Task: estimate the r2SCAN result for Pb on Si's site at the Frank partial of interstitial type in Si (Fd-3m) (Burgers vector 1/3⟨111⟩, line along ⟨110⟩, fault plane (111), core structure: 5/7 ring, with every atom fourfold, one defect per 15.4 Å of line) (remark: this method missed its lab check).
Answer: binding energy to the dislocation (positive if they attract, charge 0) 0.87 eV

Q: What does RPBE on PBEsol geometries give for Ar on Rh's site at the 1/2⟨110⟩ 60° dislocation in elemental rhodium (Rh) (Fm-3m) (1/2⟨110⟩(111) slip system, dislocation line along ⟨110⟩, one defect every 8.0 Å along the dislocation) (remark: the same calculation in r2SCAN missed its lab check in other metals)?
A: The binding energy to the dislocation (positive if they attract) is 1.32 eV.

Q: What does HSE06 on r2SCAN geometries give for interstitial O at the 90° Shockley partial in Ge (Fd-3m) (Burgers vector 1/6⟨112⟩, line along ⟨110⟩, glide plane (111), core structure: glide set, with the double-period reconstruction, one defect per 16.1 Å of line) (remark: the same calculation in r2SCAN missed its lab check in Si; an electronic state is unsure)?
A: The binding energy to the dislocation (positive if they attract, charge 0) is 0.98 eV.

Q: What does PBEsol give for interstitial C at the 1/2⟨111⟩ edge dislocation in molybdenum (Mo) (Im-3m) (1/2⟨111⟩(110) slip system, dislocation line along ⟨112⟩, one defect every 7.7 Å along the dislocation) (remark: the same calculation in r2SCAN missed its lab check in other metals)?
A: The binding energy to the dislocation (positive if they attract) is 1.64 eV.

Task: estimate the HSE06 on r2SCAN geometries result for P on N's site at the threading mixed (a+c) dislocation in gallium mononitride (GaN) (P63mc) (b = 1/3⟨11-23⟩, line direction [0001], slip plane (1-100), lowest-energy core found, one defect every 10.4 Å along the line) (remark: the same calculation in r2SCAN missed its lab check in Si; the core shifts or is rebuilt, so it depends on the defects' spacing; may not be converged with the cell's size; the clean core glided as it trapped holes).
Answer: binding energy to the dislocation (positive if they attract, Fermi level 1 eV above the valence band) 3.98 eV and binding energy to the dislocation (positive if they attract, Fermi level 2.79 eV above the valence band) 3.17 eV

Q: What does PBEsol give for Al on W's site at the ⟨100⟩ edge dislocation in W (Im-3m) (Burgers vector ⟨100⟩, line along ⟨011⟩, glide plane (011), one defect per 8.9 Å of line) (remark: the same calculation in r2SCAN missed its lab check)?
A: The binding energy to the dislocation (positive if they attract) is 1.25 eV.

Q: What does HSE06 on r2SCAN geometries give for Al on Si's site at the C core of the basal 30° Shockley partial in carborundum (SiC) (P63mc) (4H polytype, Burgers vector 1/3⟨1-100⟩, line along ⟨11-20⟩, glide plane (0001), core structure: glide set, with its core atoms paired along the line, one defect per 12.3 Å of line) (remark: the same calculation in r2SCAN missed its lab check in Si)?
A: The binding energy to the dislocation (positive if they attract, charge -1) is 0.38 eV.

Task: estimate the r2SCAN on PBEsol geometries result for Pd on Al's site at the 1/2⟨110⟩ edge dislocation in aluminium (Al) (Fm-3m) (1/2⟨110⟩(111) slip system, dislocation line along ⟨112⟩, one defect every 9.8 Å along the dislocation) (remark: this method missed its lab check).
Answer: binding energy to the dislocation (positive if they attract) 0.18 eV